Simulation summary

r²SCAN+rVV10 gives a shorted capacitor of wurtzite Ga0.67Sc0.33N (0001) between Zr-ended ZrN(111) electrodes (8 cation planes thick, ordered alloy with zigzag chains of the rarer cation, rock-salt ZrN strained to fit the film, single domain) (remark: not checked against measurements; an interface reacted; carriers spilled into the film in r2SCAN+rVV10, so barriers and fields reflect a pinned band edge, not the interface) a normal component of the zero-field polarization for the geometry of the film's central layers, measured from the centrosymmetric layered hexagonal structure of 121.9 μC/cm2 and an electric flux density D at mid-thickness of the film of 126.3 μC/cm2.
r²SCAN+rVV10 gives the W/o-HfO2/W stack in short circuit ((001)-oriented Pca2_1 film, (110)-oriented metal) (8 cation planes thick, bcc W strained to fit the film, abrupt single-domain model, polarization counted from cubic fluorite, with 1/2 O added for each outermost cation at its top interface, polarized away from the top interface) (remark: not checked against measurements) a polarization along the film normal for the mid-film structure at zero electric field, with respect to cubic fluorite of 57.3 μC/cm2, an electric flux density D at mid-thickness of the film of 58.1 μC/cm2, an out-of-plane strain at the film centre with respect to bulk constrained to the same in-plane lattice of -0.2 % and an average out-of-plane polar off-centering of cations relative to anions in the bulk of 0.29 Å.
r²SCAN+rVV10 gives a shorted Hf0.5Zr0.5O2 FeCAP (Pca21 phase, (001) orientation) with TiC(110) on both sides (8 cation planes thick, ordered alloy, rock-salt TiC strained to fit the film, single domain, polarization counted from cubic fluorite) (remark: not checked against measurements; an electrode reconstructed; an interface reacted) a polarization along the film normal for the mid-film structure at zero electric field, with respect to cubic fluorite of 48.2 μC/cm2, an electric flux density D at mid-thickness of the film of 46.8 μC/cm2 and an out-of-plane strain at the film centre with respect to bulk constrained to the same in-plane lattice of 0.2 %.
r²SCAN+rVV10 gives a tetragonal P4mm PbZr0.5Ti0.5O3(001) slab between two Co-terminated CoAl(001) contacts held at the same potential (17 cation planes thick, ending in (Zr,Ti)O2, ordered alloy, CsCl-type CoAl strained to fit the film, abrupt single-domain model) (remark: not checked against measurements; a band edge is near the Fermi level in r2SCAN+rVV10, so carriers may spill into the film) an out-of-plane zero-field polarization of the structure at the film center of 75.8 μC/cm2.
r²SCAN+rVV10 predicts that the Ru/o-Hf0.5Zr0.5O2/Ru stack in short circuit ((111)-oriented Pca2_1 film, (0001)-oriented metal) (6 cation planes thick, ordered alloy, hcp Ru strained to fit the film, abrupt single-domain model, polarization counted from cubic fluorite, with Al in place of the metal of the electrode's first plane at its top interface, polarized away from the top interface) (remark: not checked against measurements) has a polarization along the film normal for the mid-film structure at zero electric field, with respect to cubic fluorite of 41.6 μC/cm2, an electric flux density D at mid-thickness of the film of 44.3 μC/cm2, an out-of-plane strain at the film centre with respect to bulk constrained to the same in-plane lattice of 0.0 % and an average out-of-plane polar off-centering of cations relative to anions in the bulk of 0.17 Å.
r²SCAN+rVV10 predicts that a shorted capacitor of wurtzite Ga0.67Sc0.33N (0001) between Rh(111) electrodes (8 cation planes thick, ordered alloy with zigzag chains of the rarer cation, fcc Rh strained to fit the film, abrupt single-domain model) (remark: not checked against measurements) has a normal component of the zero-field polarization for the geometry of the film's central layers, measured from the centrosymmetric layered hexagonal structure of 115.9 μC/cm2, an electric flux density D at mid-thickness of the film of 116.8 μC/cm2, an out-of-plane strain at the film centre with respect to bulk constrained to the same in-plane lattice of 0.1 % and an average out-of-plane polar off-centering of cations relative to anions in the bulk of 0.58 Å.
r²SCAN+rVV10 predicts that the short-circuited Ir/o-Hf0.5Zr0.5O2/Ir heterostructure (polar Pca2_1 phase, all layers (111)-oriented) (6 cation planes thick, ordered alloy, fcc Ir strained to fit the film, abrupt single-domain model, polarization counted from cubic fluorite, with 1/2 N added for each outermost cation at its top interface, polarized toward the top interface) (remark: not checked against measurements) has a polarization along the film normal for the mid-film structure at zero electric field, with respect to cubic fluorite of 35.4 μC/cm2, an electric flux density D at mid-thickness of the film of 35.8 μC/cm2, an out-of-plane strain at the film centre with respect to bulk constrained to the same in-plane lattice of -0.1 % and an average out-of-plane polar off-centering of cations relative to anions in the bulk of 0.17 Å.
r²SCAN+rVV10 gives a shorted capacitor of polar (Pca21) Hf0.5Zr0.5O2 (001) on Ti-ended TiN(111) and under Al(111) (8 cation planes thick, ordered alloy, rock-salt TiN and fcc Al strained to fit the film, abrupt single-domain model, polarization counted from cubic fluorite, polarized away from the top interface) (remark: not checked against measurements; the top electrode is strained by up to 6.9%; an electrode reconstructed; the film became distorted at an interface) a polarization along the film normal for the mid-film structure at zero electric field, with respect to cubic fluorite of 46.0 μC/cm2, an electric flux density D at mid-thickness of the film of 43.6 μC/cm2 and an out-of-plane strain at the film centre with respect to bulk constrained to the same in-plane lattice of 0.3 %.
r²SCAN+rVV10 gives the short-circuited Rh/o-Hf0.5Zr0.5O2/Rh heterostructure (polar Pca2_1 phase, all layers (111)-oriented) (10 cation planes thick, ordered alloy, fcc Rh strained to fit the film, abrupt single-domain model, polarization counted from cubic fluorite) (remark: not checked against measurements) a polarization along the film normal for the mid-film structure at zero electric field, with respect to cubic fluorite of 32.9 μC/cm2, an electric flux density D at mid-thickness of the film of 33.1 μC/cm2, an out-of-plane strain at the film centre with respect to bulk constrained to the same in-plane lattice of 0.0 % and an average out-of-plane polar off-centering of cations relative to anions in the bulk of 0.17 Å.
r²SCAN+rVV10 gives a polar Pca2_1 ZrO2(001) slab between the Ti faces of two TiN(111) electrodes shorted together (8 cation planes thick, rock-salt TiN strained to fit the film, abrupt single-domain model, polarization counted from cubic fluorite, with 1/2 H added for each outermost cation at its top interface, polarized away from the top interface) (remark: not checked against measurements; a band edge is near the Fermi level in r2SCAN+rVV10, so carriers may spill into the film) a polarization along the film normal for the mid-film structure at zero electric field, with respect to cubic fluorite of 48.2 μC/cm2 and an electric flux density D at mid-thickness of the film of 46.9 μC/cm2.